{"compound": "TaMnP", "space_group": "P4/nmm, no. 129", "method": "PBE", "ΔH_f [eV atom⁻¹]": -0.72}
{"compound": "RuSi2", "space_group": "Fm-3m", "method": "MACE-MPA-0 (machine-learned potential)", "remark": "without LO-TO splitting", "highest-frequency Γ mode without LO–TO splitting [cm⁻¹]": 265}